{"compound": "gas-phase reaction AlH(CH3)F → AlHF + CH3", "method": "ωB97M(2)//PBE0-D3(BJ)", "remark": "not checked against measurements", "reaction enthalpy at 298 K [kJ mol⁻¹]": 353.0}
{"compound": "one antimony atom on an unsupported 1T-TiS2 monolayer with two sulfur vacancies, one on each side, at the closest possible distance", "method": "r2SCAN+rVV10", "remark": "this method missed its lab check; includes a lasting relaxation of the sheet; the empty opening is metastable", "E_sheet + E_free atom − E_sheet+atom at the most stable site [eV]": 2.31, "energy of the transition state for crossing the sheet, with the free atom as zero [eV]": -1.22, "formation energy at the most stable site, referenced to bulk Sb [eV]": 0.48, "saddle-point energy for Sb permeation through the sheet, relative to bulk Sb [eV]": 1.57, "energy of the most strongly bound site measured from the adatom state on the pristine sheet [eV]": -0.78, "transition-state energy for passing through the sheet, relative to an adatom on the pristine sheet [eV]": 0.31}
{"compound": "Si(100)-(2×1), with one Cl on each dimer atom", "system": "band of the Si-Cl stretch of Cl bonded to Si (mixed with the motion of the slab's own bonds; the higher in wavenumber of 2 such; one mode per cell), 1.2 nm² cell", "method": "rev-vdW-DF2", "remark": "not checked against measurements", "IR intensity per cell with the field normal to the surface [km/mol]": 93}
{"compound": "clean Si(001)-2x1 with its in-plane lattice constant changed by −3.0%", "system": "reaction Al (second layer) + Si (top layer) → Al (top layer) + Si (second layer) (direct exchange between the top two layers; the two bonded atoms swap places directly, with no adatom or vacancy to help), slab model with a 2.22 nm² lateral cell", "method": "rev-vdW-DF2//r2SCAN+rVV10", "remark": "not checked against measurements; its electronic state is in doubt; the reference surface relaxed to a lower form", "Ea [eV]": 0.90, "ΔE‡_rev (referenced to an intermediate) [eV]": 1.44}